formula; symmetry; system; method; ΔE_f [eV]
ZrTi4TaN8; Amm2, orthorhombic; neutral vacant N site (Va_N), N-rich growth conditions; r²SCAN; 2.38
AgCuGa2O4; P-6m2, hexagonal; neutral vacant O site (Va_O), O-rich growth conditions; r²SCAN; 4.25
CuGeAsS; R3m, rhombohedral; neutral vacant S site (Va_S), S-rich growth conditions; r²SCAN; 1.73
Ta12Al3C8; P63/mcm, hexagonal; neutral vacant Al site (Va_Al), Al-rich growth conditions; r²SCAN; 2.69
MgZrPt6; P4/mmm, tetragonal; neutral vacant Mg site (Va_Mg), Mg-rich growth conditions; r²SCAN; 3.48
ZrSe3; P21/m, monoclinic; neutral vacant Se site (Va_Se), Se-rich growth conditions; HSE06+D3; 0.91
BaZnO2; P3121, trigonal; neutral vacant O site (Va_O), O-rich growth conditions; HSE06; 4.49
Na2SiO3; Cmc21, orthorhombic; neutral vacant O site (Va_O), O-rich growth conditions; r²SCAN; 5.97